CoAg2Cu [P4/mmm]
functional: GGA-PBEsol
lowest zone-centre optic mode frequency (negative when imaginary): 92.36 cm⁻¹

orthorhombic TaMoNiPt [Pmmm, no. 47]
functional: PET-OMat-S (machine-learned potential)
lowest zone-centre optic mode frequency (negative when imaginary): 110.2 cm⁻¹

monoclinic TiSi₃C₄ [Cm, no. 8]
functional: MACE-MPA-0 (machine-learned potential)
lowest zone-centre optic mode frequency (negative when imaginary): 137.9 cm⁻¹

orthorhombic Sn₂GeSiO₈ [Cmm2, no. 35]
functional: PET-OMAD-S (machine-learned potential)
lowest zone-centre optic mode frequency (negative when imaginary): 116.6 cm⁻¹
mean κ_lat (T = 300 K): 17.37 W/(m K)
average κL at 300 K (isotopically pure): 17.95 W/(m K)

orthorhombic K₃Na₆As₂P [Immm, no. 71], (010) in-plane biaxial strain of -3%
functional: HSE
lowest zone-centre optic mode frequency (negative when imaginary): 68.45 cm⁻¹

Ga3AsS2 [Immm]
functional: HSE
lowest zone-centre optic mode frequency (negative when imaginary): -60.20 cm⁻¹

orthorhombic CoPt₃O₆ [Cmmm, no. 65]
functional: r²SCAN
remark: not the ground state
lowest zone-centre optic mode frequency (negative when imaginary): 106.0 cm⁻¹

monoclinic CaPN [P2₁/m, no. 11], in the CaAsN lattice
functional: r²SCAN
lowest zone-centre optic mode frequency (negative when imaginary): 125.8 cm⁻¹